1. Pd2AsTe (space group #14), (010) surface, 9.7 Å thin film: AM05 electronic density of states near the Fermi level (within about 0.2 eV) 0.577 states/eV per atom
2. Cd3S2Se (space group #186), (10-10) surface, 7.3 Å thin film: hybrid DFT (HSE06) conduction band minimum below the vacuum level 3.97 eV
3. Ca3Ir4Sn4 (space group I-43m), (100) surface, 8.0 Å film: DFT (PBEsol) surface energy σ 1.42 J/m2
4. Zr2Ni3CuGa2 (space group #156), (11-20) surface, 10.2 Å thin film: vdW-DF3-opt2 workfunction 4.55 eV
5. CsCl-type UAs, (110) surface, 9.8 Å thin film: DFT (LDA) (remark: doubtful: it includes the strain energy of another functional's geometry) surface energy σ 1.25 J/m2
6. GaTeSiAs (space group P3m1), sheet, 3 layers: r2SCAN+D4 (remark: doubtful) computed band-gap energy 0.67 eV
7. UBiTe (space group #129): HSEsol highest spin moment of any atom 2.705 Bohr magnetons
8. NbRuNiAl (space group #119): SOGGA11 electronic density of states near the Fermi level (within about 0.4 eV) 0.671 states/eV per atom